crystal & symmetry & case & theory & result \\
\hline
Sc$_5$Zr$_3$N$_8$ & R$\bar{3}$m & (01$\bar{1}$2)-oriented surface & the study of adsorption in HSE06 (starting from r2SCAN's structures) & HSE06 adsorption energy of O -0.061 eV \\
MgAl2SiN4 & Pmn21 & (010) surface & the study of adsorption in HSE06 (starting from r2SCAN+rVV10's structures) & HSE06 adsorption energy of O 1.60 eV; HSE06 adsorption energy of S -0.46 eV; HSE06 adsorption energy of O relative to that of S 2.057 eV \\
YCoB$_4$ & Pbam & (041)-oriented surface & the study of adsorption in HSE06 (starting from r2SCAN's structures) & HSE06 adsorption energy of O -1.43 eV; HSE06 adsorption energy of S -1.95 eV; HSE06 adsorption energy of O relative to that of S 0.53 eV \\
Ca$_6$Pd$_5$ & I4/mmm & (001)-oriented surface & the study of adsorption in HSE06 (starting from r2SCAN's structures) & HSE06 adsorption energy of O -1.53 eV; OH adsorption energy (HSE06) -1.89 eV; HSE06 adsorption energy of O relative to that of OH 0.36 eV \\